Calculated properties

HSE gives a Mg-for-La substitution in hexagonal La₂O₃ (remark: this charge state isn't settled) a nearest-neighbor Mg-O distance (charge state +3) of 1.94 angstrom and a magnitude of the Mg displacement from its lattice site for defect charge +3 of 0.80 angstrom.

PBEsol on HSE06 geometries predicts that an N dangling bond (backed by two Si) with Se in place of the N (charge -2; 3.7 Å into the amorphous Si3N4 from the interface; nearest its centre are Se at 0.0 Å, Si at 2.4 Å and Si at 2.4 Å) in a stack of SiO2 on Si3N4 (remark: atoms' shifts narrowly missed their lab check; one small model of the interface; atoms move off their sites) has a defect-induced initial-state N 1s CLS of a single atom at 3.3 Å from the centre of the defect of -1.44 eV, a defect-induced initial-state N 1s CLS of a single atom at 3.4 Å from the centre of the defect of -1.40 eV, an initial-state N 1s core-electron binding energy shift (ΔCEBE) induced by the defect on one atom lying 3.6 Å from its centre, the 3rd of 3 classes at that radius from highest to lowest value of -1.15 eV, an initial-state N 1s BE shift due to the defect for the atom with the 2nd highest of 3 distinct values 3.6 Å from its center of -0.88 eV, a defect-induced initial-state N 1s binding-energy shift for one atom 3.6 Å from the defect center (highest value among 3 site types at that distance) of -0.79 eV and a defect-induced Si 2p BE shift without final-state effects (one atom 3.8 Å from the defect center, lower signed value of the 2 site types there) of -1.29 eV.

r2SCAN+rVV10 gives a single Ge adatom on Al(111) a minimum adatom–Al distance at the TS of the lowest-barrier hop of 2.47 angstrom, a Δz from the clean surface's topmost atom, at the saddle point of the hop with the lowest activation energy of 1.74 angstrom and a magnitude of the adatom's Hirshfeld magnetic moment (spin only) at the easiest hop's transition state of 0.00 μB.

r²SCAN predicts that an As-for-O substitution in m-HfO₂ (threefold O site, charge +5, As relaxed off the site, like an interstitial beside a vacancy) has an on-site IFC of As (softest axis) of 17.7 eV/Å², a middle eigenvalue of the on-site force-constant matrix of As of 24.1 eV/Å² and an on-site IFC of As (stiffest axis) of 36.6 eV/Å².

RPBE//r2SCAN+rVV10 gives the reaction O-H* + SiH2(NEt2)2 → O-SiH2(NEt2)* + HNEt2 (first ligand exchange) on chlorinated α-Al₂O₃(0001) (5.1 nm⁻² terminal Cl, 5.1 nm⁻² μ-OH) (1.37 nm² cell) (remark: not checked against measurements) a precursor-state adsorption energy before reaction (negative = bound) of 0.60 eV, a reaction energy ΔE, separated reactants → separated products of 1.44 eV, an E(separated products, best site found) − E(separated reactants) of 1.42 eV, a reaction energy ΔE, separated reactants → adsorbed products (before desorption) of 1.83 eV and an energy needed to release the adsorbed product into the gas phase of -0.39 eV.

DD-r2SCAN predicts that a pair made of a F-for-O substitution and a Mg-for-Si substitution in alpha-quartz SiO₂ (P3₂21) (net spin 1 μB at charge 0 and 0 μB at charge -1) has a mass-weighted displacement ΔQ between charge states 0 and -1 of 2.48 amu^½ Å and a largest single-atom relaxation between charge states 0 and -1 of 0.22 angstrom.

rev-vdW-DF2 predicts that hydrogen loss from adsorbed C₂H₂ (C₂H₂* → CHC* + H*) on the Mo/Si-terminated (110) slab of tetragonal MoSi₂ (remark: not checked against measurements) has a reaction energy with each species adsorbed separately of 1.05 eV.

binary-encounter-Bethe (BEB) theory on G0W0 levels//ωB97X-D3(BJ) predicts that gaseous ScCl2(NHMe) (name: dichloro(methylamido)scandium) (remark: not checked against measurements) has a 10 eV total electron ionisation (EI) cross-section of 0.0332 Å², a 12 eV total electron ionisation (EI) cross-section of 0.435 Å², a 15 eV total electron ionisation (EI) cross-section of 2.72 Å², a 20 eV total electron ionisation (EI) cross-section of 6.59 Å², a 30 eV total electron ionisation (EI) cross-section of 11.6 Å² and a 50 eV total electron ionisation (EI) cross-section of 15.5 Å².